Calculated properties

Within r2SCAN meta-GGA, neutral F in an interstitial position (F_i) in B2PSb (#160) (simulation box of 32 atoms) is found to have a maximum displacement of a host atom from its unrelaxed position of 0.874 Å. Within r2SCAN meta-GGA, InCu2Sc3 (#123) is found to have a volume of 19 A^3/atom. A neutral vacant Te site (Va_Te) (site 2 of 5) in Zn5CdSeTe5 (#8) (simulation box of 36 atoms) was studied in DFT (PBEsol), where its mean radial shift ⟨Δr⟩ of the defect's first neighbours (negative if inward) equals -0.313 Å and its maximum displacement of a host atom from its unrelaxed position equals 1.422 Å. Within AM05, a substitutional As impurity at the O site (As_O) in rutile stannic oxide (#136) (As doping level: 3.12%) is found to have a theoretical occupied-unoccupied gap of 0.000 eV. Within HSE06 hybrid DFT, Al2PAs (#11) is found to have a hole conductivity effective mass (directional harmonic mean) of 0.212 m0. A substitutional Te impurity at the S site (Te_S) (site 2 of 3) in a sheet of Pt2HfS3Se3 (1 out of 9) was studied in TM, where its ionisation energy equals 5.5 eV. The (100) surface of SrAu3Si2 (C2/m) (14.6 Å film) was studied in HSE06 hybrid DFT (remark: doubtful: it includes the strain energy of another functional's geometry), where its surface energy γ equals 0.8 J m⁻². Within AK13, AlSc6N7 (#148) is found to have a theoretical width of the largest electronic gap close to E_F of 0.920 eV and a theoretical occupied-unoccupied gap of 0.920 eV. InFe2Nb(110) (#225) (8.6 Å thick layer) was studied in DFT-LDA (remark: doubtful: it includes the strain energy of another functional's geometry), where its surface energy γ equals 2.7 J m⁻². Within r2SCAN+rVV10+SOC, a substitutional Sn impurity at the As site (Sn_As) (next to 3 As, 2 Mo and 1 V) in MoVAs4 (#8) (1 out of 24) is found to have a N(E) within ~0.4 eV of E_F of 0.417 states/eV per atom. AlIrTcTa(110) (#216) (8.7 Å thick layer) was studied in HSE12s, where its N(E) within ~0.2 eV of E_F equals 0.383 states/eV per atom. Within r2SCAN meta-GGA, PtZr4Si(101) (#124) (8.3 Å thick layer) is found to have an average nearest-neighbor distance of 2.731 Å, a vertical distance between the film's topmost and bottommost nuclei of 6.746 Å and a minimum distance between any two atoms of 2.605 Å.